| compound | symmetry | case | method | remark | result |
|---|---|---|---|---|---|
| MgP2O6 | P-31m, no. 162 | on the lattice of MgAs2O6 | r²SCAN | - | lowest zone-center optical phonon frequency (negative if imaginary) 192.5 cm^-1 |
| hcp Ru | - | +1% uniaxial strain along [1-100] | GFN1-xTB (tight binding) | - | lowest zone-center optical phonon frequency (negative if imaginary) 154.4 cm^-1 |
| BeCd3Te4 | I-42m, no. 121 | - | GGA-PBEsol | - | lowest zone-center optical phonon frequency (negative if imaginary) 39.96 cm^-1; average κL at 300 K 4.614 W/mK; lattice thermal conductivity κ⊥ (normal to c) at 300 K 4.862 W/mK; c-axis lattice thermal conductivity at 300 K 4.118 W/mK; directionally averaged lattice thermal conductivity at 300 K without isotope scattering 4.710 W/mK |
| LaLu3O6 | Pmn2_1, no. 31 | - | GGA-PBEsol | - | lowest zone-center optical phonon frequency (negative if imaginary) 49.71 cm^-1; ⟨ε∞⟩ 5.051; long-wavelength refractive index n∞ averaged over polarisation directions 2.247 |
| KMgCuSe2 | P2/c, no. 13 | - | GGA-PBEsol | - | lowest zone-center optical phonon frequency (negative if imaginary) -49.20 cm^-1; ⟨ε∞⟩ 5.028; long-wavelength refractive index n∞ averaged over polarisation directions 2.242 |
| ordered Hf0.75Ti0.25O2 | C2/m, no. 12 | - | r²SCAN | - | lowest zone-center optical phonon frequency (negative if imaginary) 74.09 cm^-1 |
| ordered Sc0.4Ga0.4Al0.2N | R3m, no. 160 | - | r2SCAN+D3(BJ) | - | lowest zone-center optical phonon frequency (negative if imaginary) 100.2 cm^-1; ⟨ε∞⟩ 7.432; long-wavelength refractive index n∞ averaged over polarisation directions 2.726; optical anisotropy Δn (ne − no) -0.050 |
| Sn3Ge11 | R3m, no. 160 | - | PET-OMAD-S (machine-learned potential) | metallic, and in good metals electrons carry most of the heat; the lattice part leaves out scattering by electrons, so may be too high | lowest zone-center optical phonon frequency (negative if imaginary) 26.57 cm^-1; average κL at 300 K 11.11 W/mK; lattice thermal conductivity κ⊥ (normal to c) at 300 K 12.43 W/mK; c-axis lattice thermal conductivity at 300 K 8.466 W/mK; directionally averaged lattice thermal conductivity at 300 K without isotope scattering 11.76 W/mK |